Calculated properties

DFT (PBEsol) predicts that Al₂MoZn (#139) (remark: doubtful) has a Drude plasma energy ħω_p along the c axis of 2.222 eV.
r2SCAN meta-GGA gives NiAu2In (P4/mmm) (on the lattice of PdAu2In) a Drude plasma energy ħω_p along the c axis of 5.197 eV, an orientation-averaged ρλ product of 10.85 10⁻¹⁶ Ω m², a resistivity–mean free path product in the basal plane of 10.20 10⁻¹⁶ Ω m² and a ρ0λ along c of 12.44 10⁻¹⁶ Ω m².
r2SCAN meta-GGA gives BaGe₂SiZn (#107) (remark: doubtful) a Drude plasma energy ħω_p along the c axis of 2.107 eV and a ρ0λ along c of 65.61 10⁻¹⁶ Ω m².
DFT (PBEsol) gives GaIn₂Te₃ (#164) (+2% (0001) biaxial strain, out-of-plane dimension fixed) (remark: doubtful) a Drude plasma energy ħω_p along the c axis of 5.393 eV and an E_strained − E_unstrained of 7.067 meV atom⁻¹.
r2SCAN meta-GGA gives WPtAl (P4/nmm) (remark: doubtful) a Drude plasma energy ħω_p along the c axis of 3.568 eV.
r2SCAN meta-GGA predicts that CPSc₂ (#166) (remark: doubtful: two programs disagree under PBEsol) has a Drude plasma energy ħω_p along the c axis of 1.678 eV and a ρ0λ along c of 83.82 10⁻¹⁶ Ω m².
DFT (PBEsol) gives GeMg₂Sn (#139) (remark: doubtful) a Drude plasma energy ħω_p along the c axis of 7.580 eV.
r2SCAN meta-GGA predicts that BaGaPdSr (#160) (remark: doubtful) has a Drude plasma energy ħω_p along the c axis of 2.398 eV and a ρ0λ along c of 26.37 10⁻¹⁶ Ω m².
DFT (PBEsol) predicts that Pt₃Zn (#139) (remark: doubtful) has a Drude plasma energy ħω_p along the c axis of 4.287 eV.
r2SCAN meta-GGA gives BaYZn2Ge2 (P-3m1) (on the lattice of BaCaZn2Ge2) (remark: doubtful) a Drude plasma energy ħω_p along the c axis of 1.298 eV and a ρ0λ along c of 74.92 10⁻¹⁶ Ω m².
r2SCAN meta-GGA gives SrY₃Zn₂ (#123) (fixed SrCa₃Zn₂ cell) (remark: doubtful) a Drude plasma energy ħω_p along the c axis of 2.689 eV.
DFT (PBEsol) predicts that NbPdS₂ (#166) (remark: doubtful) has a Drude plasma energy ħω_p along the c axis of 2.113 eV and a ρ0λ along c of 58.41 10⁻¹⁶ Ω m².
DFT (PBEsol) gives Zr2GaC (R-3m) a Drude plasma energy ħω_p along the c axis of 2.664 eV, an orientation-averaged ρλ product of 17.04 10⁻¹⁶ Ω m², a resistivity–mean free path product in the basal plane of 13.30 10⁻¹⁶ Ω m², a ρ0λ along c of 38.86 10⁻¹⁶ Ω m², a ΔE relative to R3m of -17.48 meV atom⁻¹ and a Hill-averaged Poisson ratio of 0.246.
r2SCAN meta-GGA gives Ga₂GeNi₃ (#164) (remark: doubtful) a Drude plasma energy ħω_p along the c axis of 5.794 eV.
r2SCAN meta-GGA gives VZn₂ (#191) (fixed VCu₂ cell) a Drude plasma energy ħω_p along the c axis of 7.071 eV, an orientation-averaged ρλ product of 10.15 10⁻¹⁶ Ω m², a resistivity–mean free path product in the basal plane of 18.91 10⁻¹⁶ Ω m² and a ρ0λ along c of 5.266 10⁻¹⁶ Ω m².
DFT (PBEsol) gives Y2HfO3 (I4/mmm) (on the lattice of Y2HfN3) (remark: doubtful: two programs disagree under PBEsol) a Drude plasma energy ħω_p along the c axis of 5.471 eV.
DFT (PBEsol) gives Sc2SnO (R-3m) (remark: doubtful) a Drude plasma energy ħω_p along the c axis of 2.779 eV and a ρ0λ along c of 35.67 10⁻¹⁶ Ω m².
TASK predicts that AsPZr₂ (#160) (remark: doubtful) has a Drude plasma energy ħω_p along the c axis of 1.031 eV and a ρ0λ along c of 164.0 10⁻¹⁶ Ω m².
DFT (PBEsol) gives CuNbRu₂W₂ (#99) (remark: doubtful) a Drude plasma energy ħω_p along the c axis of 4.659 eV and a ρ0λ along c of 14.26 10⁻¹⁶ Ω m².
r2SCAN meta-GGA gives β-SrSi2 (I41/amd) (remark: doubtful) a Drude plasma energy ħω_p along the c axis of 2.801 eV.
DFT (PBEsol) predicts that CdCuLa₂Si₂ (#187) (remark: doubtful: two programs disagree under PBEsol) has a Drude plasma energy ħω_p along the c axis of 2.104 eV.
DFT (PBEsol) predicts that La₂STe (#166) (remark: doubtful) has a Drude plasma energy ħω_p along the c axis of 1.272 eV and a ρ0λ along c of 120.5 10⁻¹⁶ Ω m².
r2SCAN meta-GGA predicts that SrPt2As2 (I4/mmm) (remark: doubtful) has a Drude plasma energy ħω_p along the c axis of 4.075 eV.
r2SCAN meta-GGA gives LiZr₅ (#123) (remark: doubtful) a Drude plasma energy ħω_p along the c axis of 2.782 eV.